First-principles data

formula & functional & barrier height for holes going from InAs to GaSb [eV] & barrier height for electrons going from GaSb to InAs [eV] \\
\hline
junction between the InAs layer and the underlying (001)-oriented GaSb & HSE & -0.42 & -0.87 \\